Calculated properties

reaction Si(CH3)3(OCH(CH2N(CH3)2)(CH3))* → Si(CH3)2(OCH(CH2N(CH3)2)(CH3))* + CH3* on Ni(111); RPBE//rev-vdW-DF2 (remark: not checked against measurements); reaction energy (each species adsorbed separately): 0.31 eV
a-Si3N4 (NH2 areal density = 4.3 nm⁻², NH areal density = 4.3 nm⁻²), etch step (*N)2(*NH)Si(OH) + H2O(g) → (*N)2Si(OH)2···*NH2 (H2O adding across the Si-N back bond (to *NH), with a neighbouring group of the surface as the proton's relay), Si bound before reaction to one O (1.64 Å) and three N (1.71, 1.79 and 1.86 Å), 1.16 nm² in-plane cell; HSE06-D3(BJ)//r2SCAN+rVV10 (remark: r2SCAN+rVV10 missed its lab check on barriers; its edge-sharing tetrahedra may be unusually reactive; one patch of a glass that a learned potential made; one site of one small amorphous model; other bonds change too; the surface is metastable, as it has a lower form); activation barrier (from the adsorbed state): 2.79 eV; transition-state energy (relative to the separated reactants): 2.04 eV; reverse barrier: 4.40 eV
wurtzite AlN (space group P63mc), O on N's site next to Y on Al's site, charge +1, atom: Y with 4 N at 2.14 to 2.87 Å and 1 O at 2.19 Å, part of the defect; PBEsol ΔSCF on r2SCAN geometries (remark: such values missed their lab check, which had only other elements); core-level Y 3d binding-energy shift (relative to Y on Al's site at charge 0): 1.06 eV
gaseous MoCl(PMe3)2, name: chlorobis(trimethylphosphine)molybdenum; binary-encounter-Bethe (BEB) theory on G0W0 levels//ωB97X-D3(BJ) (remark: not checked against measurements); electron-impact ionization rate coefficient (Maxwellian electrons, kT = 2 eV): 4.1e-15 m³/s; electron-impact ionization rate coefficient (Maxwellian electrons, kT = 3 eV): 1.9e-14 m³/s; electron-impact ionization rate coefficient (Maxwellian electrons, kT = 5 eV): 8.3e-14 m³/s; electron-impact ionization rate coefficient (Maxwellian electrons, kT = 10 eV): 3.4e-13 m³/s
CaF2 surface with (111) orientation, ligand transfer F* + HBr → Br* + HF, which hands Br to a top Ca atom (originally bonded to 7 F), surface area of 1.52 nm² per cell; HSE06-D3(BJ)//r2SCAN+rVV10 (remark: r2SCAN+rVV10 missed its lab check on barriers; a barrierless path may exist; a higher saddle may lie on the way; a more strongly bound state lies off this path; the saddle covers only a later part of the step); overall barrier (largest rise from any state to a later one, desorption included): 0.35 eV
OH* → H* + O*, NiSi(111), Ni/Si-terminated, 13.0 O·nm⁻² pre-adsorbed, in-plane cell area 1.16 nm²; harmonic transition-state theory on RPBE//rev-vdW-DF2 (remark: the surface itself rearranges; the layer rearranges into a lower form than its reference; an adsorbed state may be short-lived; the layer has a lower arrangement that the search missed; may include a further rebuilding of the surface; may be too fast, as any rise to the separated fragments isn't counted); log10 of the backward rate constant in s⁻¹ (300 °C, per site at unit coverages): 5.0
HfO2 (space group Pca21), C on O's site next to N on O's site, charge -1, at a 4-fold site of O, C1 symmetry, local vibrational mode: the only one, mainly a stretch of Hf-C; DFT (r2SCAN) (remark: may lie within the host's longitudinal optical band); share of the mode's kinetic energy (on the defect's C): 0.43; share of the mode's kinetic energy (on the defect's N): 0.18; share of the mode's kinetic energy (on a nearby O): 0.11; share of the mode's kinetic energy (on an O 2.63 Å from the defect's C): 0.04
t-ZrO2 (101) slab in vacuum (P42/nmc, 6 cation layers), indexed on a 3.6 × 3.6 × 5.2 Å cell, bare, doped with 1 Nb for Zr and 1 N for O per 45 Å² cell, dopants in the middle layers; PBEsol on r2SCAN+rVV10 geometries (remark: not checked against measurements); solution energy (taking up monoclinic NbON and giving off monoclinic ZrO2): 0.618 eV per Nb; magnitude of the change on doping in the vacuum-level step: 0.06 eV
complex of one oxygen vacancy and 2 hydrogen atoms near the interface of Al2O3 on GaN(0001), interface 1 between GaN (Ga face, (0001)) and amorphous Al2O3, 0.8 Å into the Al2O3; hybrid DFT (HSE06) (remark: one site in one model; the passivant doesn't stay bonded at the defect); net spin moment (charge state +3): 1 μB; largest Hirshfeld spin of one atom, on Ga (charge state +3): 0.39 μB
phosphosilicate glass with one P to eight Si (modelled as Si32P4O74), reaction P-O + CH3OH → P-OCH3 + H-O of one molecule with one P-O bond, at one 1.59 Å bond picked for a low transition state, with the attacked P bonded to 4 O, and the leaving O to 1 P and 1 Si at an angle of 136° to the bond; PBE0-D3(BJ) on r2SCAN+rVV10 geometries (remark: the same calculation in r2SCAN+rVV10 missed its lab check on reaction energies; the glass is a bond-switching model); reaction energy (from the free gas and the empty glass, negative if favourable): -0.78 eV
antiparallel bilayer of CdI2-type ZnBr2 sliding from AbC AcB to AbC BaC stacking, atomic planes listed from the bottom, A/B/C for anions and a/b/c for cations; r2SCAN+rVV10 (remark: not checked against measurements; rough, as the fitted sliding curve is poor; the shear stress is rough); peak interlayer shear stress: 216 MPa
boundary diffusion of Zr in fcc Al along the Σ11 (113)[1-10] symmetric tilt boundary; RPBE (remark: the same calculation in r2SCAN missed its lab check); migration barrier of the pair of substitutional Zr and a vacancy on Al sites (along [1-10]): 0.82 eV; migration barrier of the pair of substitutional Zr and a vacancy on Al sites (along [33-2]): 1.32 eV
interstitial oxygen close to the interface of a-Al2O3 on 1L MoS2, 0.2 Å into the monolayer MoS2 from interface 1, bonded to 1 S at charge 0, bonded to 1 Al + 1 S at charge -2; HSE06+D3(BJ) (remark: one site in one model; one charge is only metastable; includes a wider rearrangement of the stack; not converged with the cell's size; this method missed its lab check; includes rebonding); vertical level above valence band of monolayer MoS2 (charge -1 to 0): 1.72 eV; relaxation energy after the vertical transition (charge -1 to 0): 0.41 eV; mass-weighted displacement ΔQ between the charge states (0/-1): 9.8 amu^½ Å
O vacancy in the vicinity of the a-HfO2/a-La2O3 interface, 2.3 Å into the amorphous HfO2 from interface 1, total charge +1, reaction: H in the O vacancy → the vacancy + H on a nearby anion; hybrid DFT (HSE06) (remark: one path at one site in one model; not checked against measurements); forward barrier: 3.42 eV; reverse barrier: 0.13 eV; reaction energy (final less initial state): 3.29 eV
shorted capacitor with tetragonal (P42/nmc) ZrO2(100) meeting the terminal N plane of TiN(111) at both interfaces, 8 cation planes thick, clamped to the polar phase's lattice, pseudocubic indices, fourfold axis in the plane along the polar phase's long axis, rock-salt TiN strained to fit the film, abrupt single-domain model, at the narrower of its two interfaces; r2SCAN+rVV10 (remark: not checked against measurements; an electrode reconstructed; the film reconstructed here); areal density of contacts from the film's O to the electrode's Ti: 6.3 per nm²; shortest length of contacts from the film's O to the electrode's Ti: 1.88 Å; mean length of contacts from the film's O to the electrode's Ti: 1.97 Å; areal density of contacts from the film's Zr to the electrode's N: 7.5 per nm²; shortest length of contacts from the film's Zr to the electrode's N: 2.07 Å; mean length of contacts from the film's Zr to the electrode's N: 2.32 Å
MgO(100) (clean surface), surface O atom (bonded to 5 Mg, and to Ti of the adsorbate; 0.2 Å above the adsorbate-free surface's top heavy atom) beside intact adsorbed Ti(OiPr)4, adsorption density 0.57 nm⁻²; r2SCAN+rVV10; shortest bond length O-Mg: 2.24 Å; longest bond length O-Mg: 2.36 Å; bond length O-Ti (to the adsorbate): 1.83 Å
SiO2(101) (α-cristobalite, 4.9 single silanols/nm²), reaction Y-O-H* + ZrCl4 → Y-O-ZrCl3* + HCl (next cycle's ligand exchange; following O-H* + YCp3 → O-Y(C5H5)2* + CpH and then O-Y(C5H5)2* + H2O → O-Y(C5H5)(OH)* + CpH and then O-Y(C5H5)(OH)* + H2O → O-Y(OH)2* + CpH; the grafted Y is bonded to three O and one OH of the surface), in-plane supercell area of 1.63 nm²; rev-vdW-DF2//r2SCAN+rVV10 (remark: not checked against measurements; a surface group had already gained or lost an atom, unlike in the equation; includes a rearrangement of the surface; the starting fragment isn't quite the equation's); adsorption energy before reaction (negative if bound): -2.26 eV
reaction IrCl(CO)3* → IrCl(CO)2* + CO* on Si-terminated IrSi(011) (axes b < a < c) precovered with 3.8 N(CH3)2 per nm², in-plane cell area 1.57 nm²; r2SCAN+rVV10//rev-vdW-DF2 (remark: the same calculation in rev-vdW-DF2 missed its lab check on clean surfaces' barriers; the saddle has no imaginary mode on a rigid slab; any barrier to entering the layer is left out; the top lies below the separated reactants or products); energy of the transition state relative to the gas-phase reactant: -2.89 eV
the gas-phase dissociative ionization e⁻ + Zn(NMe2) → Zn + NMe2⁺ (rearranged) + 2 e⁻; B2GP-PLYP-D3(BJ)//ωB97X-D3(BJ) (remark: not checked against measurements); thermochemical threshold energy at 0 K: 6.16 eV
molybdenum (space group #229), Si on one Mo site paired with F displaced from the center of a second, vacant Mo site, 108-site cell, d_pair = 3.28 Å, site-to-site distance 3.15 Å, 2 host neighbors in common, CN(F–Mo) = 5; PBEsol on rescaled r2SCAN geometries (remark: the same calculation in r2SCAN missed its lab check on indium's pairs in Cu and Ag; may include binding to the vacancy beside F); binding energy (positive if they attract): 0.153 eV
3C-silicon carbide (space group #216), defect pair of a C-on-Si antisite and a C-on-Si antisite, lowest-energy configuration for each charge state; DFT (r2SCAN) (remark: one charge would lose its carrier to a band; not checked against measurements); transition level above valence band (+2/+1): -0.21 eV; pressure coefficient of the transition level's height above the valence band (+2/+1): -6 meV/GPa; pressure coefficient of the transition level's depth below the conduction band (+2/+1): 4 meV/GPa
t-Hf0.5Zr0.5O2 (101) slab in vacuum (P42/nmc, 6 cation layers), indexed on a 3.6 × 3.6 × 5.2 Å cell, Hf and Zr in alternate planes, with 2 H2O taken up on each face, doped with 2 N for O and 1 O vacancy per 45 Å² cell, dopants in the middle layers; r2SCAN+rVV10 (remark: not checked against measurements; sensitive to the arrangement of H; the k-mesh can miss a band edge); ionisation energy (face with the higher vacuum level before doping): 5.97 eV; ionisation energy (face with the lower vacuum level before doping): 6.29 eV; electron affinity (face with the higher vacuum level before doping): 2.47 eV; electron affinity (face with the lower vacuum level before doping): 2.79 eV; calculated band gap (counting any surface states): 3.50 eV
Ti-N scission by HF2⁻ at an oxidized Ti nitride surface (aqueous, cluster model TiF3-NHTi(OH)3), with 3 more explicit water molecules and 1 mol dm⁻³ etchant, entering group attaches to the metal first, not the most favourable route found; ωB97M-V/C-PCM//B3LYP-D4 (remark: this method missed its lab check; rough, as a constrained structure stands in for a saddle; the metal has fewer neighbors than in many solids, so may react far more easily than its film; the metal may hold too few waters; ωB97M-V's barriers on metals are below measured ones; forms with a further bridge, which can be much lower, were left out); Gibbs energy barrier at 25 °C (largest rise from the reactants or any minimum reached first): 57.9 kJ/mol
rhenium (space group #194), freestanding [0001]-oriented nanowire, 0.46 nm in diameter,, 5 atoms per period; PBEsol on rescaled r2SCAN geometries (remark: not checked against measurements; the relaxation wasn't fully converged); excess energy over the bulk crystal (0 K): 3.219 eV/atom; excess energy per nominal surface area (0 K): 4.04 J/m²